Q: What does r2SCAN with spin–orbit coupling give for monoclinic Ba1 Cs2 Se4 Sn2 (space group #12)?
A: The spin splitting of the valence band is 0.00 meV, the valence-band spin-splitting constant is 0.00 eV Å, the spin splitting of the conduction band is 0.00 meV and the spin-splitting coefficient α for conduction electrons is 0.00 eV Å.

Task: estimate the r2SCAN with spin–orbit coupling result for CaZn3F8 (space group Cm).
Answer: spin splitting of the valence band 3 meV and spin splitting of the conduction band 0.00 meV

Task: estimate the r2SCAN with spin–orbit coupling result for triclinic Hg1 In2 S3 Te1 (space group #1).
Answer: spin splitting of the valence band 18 meV, valence-band spin-splitting constant 0.37 eV Å, spin splitting of the conduction band 11 meV and spin-splitting coefficient α for conduction electrons 0.47 eV Å

Task: estimate the r2SCAN with spin–orbit coupling result for triclinic C10H9BrN4S (space group #2).
Answer: spin splitting of the valence band 0.00 meV, valence-band spin-splitting constant 0.00 eV Å, spin splitting of the conduction band 0.00 meV and spin-splitting coefficient α for conduction electrons 0.00 eV Å

Task: estimate the r2SCAN with spin–orbit coupling result for CsSb4O6I (space group P6/mmm).
Answer: spin splitting of the valence band 0.00 meV, valence-band spin-splitting constant 0.00 eV Å, spin splitting of the conduction band 0.00 meV and spin-splitting coefficient α for conduction electrons 0.00 eV Å

Task: estimate the r2SCAN with spin–orbit coupling result for rhombohedral In2 O6 Ti1 Zn1 (space group #146).
Answer: spin splitting of the valence band 8 meV and spin splitting of the conduction band 0.00 meV

Q: What does r2SCAN with spin–orbit coupling give for orthorhombic Cl5 Cu1 Rb2 Sr1 (space group #36)?
A: The spin splitting of the valence band is 12 meV, the valence-band spin-splitting constant is 0.14 eV Å and the spin splitting of the conduction band is 0.00 meV.

Q: What does r2SCAN with spin–orbit coupling give for monoclinic Na5 O5 Sb1 (space group #15)?
A: The spin splitting of the valence band is 0.00 meV, the valence-band spin-splitting constant is 0.00 eV Å, the spin splitting of the conduction band is 0.00 meV and the spin-splitting coefficient α for conduction electrons is 0.00 eV Å.

Task: estimate the r2SCAN with spin–orbit coupling result for BiAuTe2 (space group R-3m).
Answer: spin splitting of the valence band 0.00 meV, valence-band spin-splitting constant 0.00 eV Å, spin splitting of the conduction band 0.00 meV and spin-splitting coefficient α for conduction electrons 0.00 eV Å

Q: What does r2SCAN with spin–orbit coupling give for triclinic H2 I3 O9 Rb1 (space group #1)?
A: The spin splitting of the valence band is 6 meV and the spin splitting of the conduction band is 31 meV.

Q: What does r2SCAN with spin–orbit coupling give for Ba2Cu3VS6 (space group C2/c)?
A: The spin splitting of the valence band is 0.00 meV, the valence-band spin-splitting constant is 0.00 eV Å, the spin splitting of the conduction band is 0.00 meV and the spin-splitting coefficient α for conduction electrons is 0.00 eV Å.

Q: What does r2SCAN with spin–orbit coupling give for triclinic Ag1 Hg1 I2 (space group #2)?
A: The spin splitting of the valence band is 0.00 meV, the valence-band spin-splitting constant is 0.00 eV Å, the spin splitting of the conduction band is 0.00 meV and the spin-splitting coefficient α for conduction electrons is 0.00 eV Å.